Computed values

rock-salt thorium monocarbide; DFT (PBEsol); formation energy from the elements: -0.26 eV per atom [measured: formation enthalpy -29.6 kcal/mol (298.15 K, combustion calorimetry)]
CdInAlTe4 (I-4); G₀W₀@r2SCAN; minimum direct gap from r²SCAN-based G₀W₀: 2.45 eV; lowest direct bandgap relative to the fundamental bandgap (one-shot GW from r2SCAN): 0.00 eV
Zn2(SO4)S (C2/m); DFT (r2SCAN); theoretical density: 3.54 g cm⁻³; cohesive energy per atom: 3.89 eV per atom
K2MnAsCl (P4/nmm); r2SCAN+rVV10; splitting between the top two valence bands at the VBM: 0.00 eV; minimum interband spacing to the next-higher band over near-edge electron states: 0.44 eV; minimum VB1–VB2 splitting over states near the VBM: 0.00 eV; magnitude of the exchange splitting of the conduction band edge: 0.00 eV; magnitude of the exchange splitting of the valence band edge: 0.00 eV
Na2ZnO2 (P21/c); DFT (r2SCAN); cell volume per atom: 12.9 Å3/atom
CuSeS (Pca21); DFT (r2SCAN); magnetization M: 0.00 Bohr magnetons per atom
Ca2Pt2Ga (C2/c); DFT (r2SCAN); average C_abs/V of a small sphere in water (λ = 700–1350 nm): 5.3 μm² per μm³; average C_abs/V of a small sphere in water (λ = 400–700 nm): 20.8 μm² per μm³
SrIF (P4/nmm); hybrid DFT (HSE06); calculated minimum direct energy gap: 5.53 eV
Ba3SnO (Imma); r2SCAN+rVV10; magnetization M: 0.00 Bohr magnetons per atom
hexagonal zinc indium sulfide (P3m1); DFT (r2SCAN); theoretical density: 4.33 g cm⁻³ [measured: ZnIn2S4 ((III)a layered polytype, R3m): density 4.42 g/cm³]
NaLiS (P4/nmm), temperature: 300, bands: hse06, carriers: holes, doping: 19; derived from HSE06 and from r2SCAN's bands fitted to HSE06's (with spin-orbit coupling); calculated band-gap energy (incl. SOC): 4.17 eV
alpha-tin selenide; DD-RSH-CAM with spin-orbit coupling; calculated DD-RSH-CAM minimum direct gap minus fundamental gap: 0.24 eV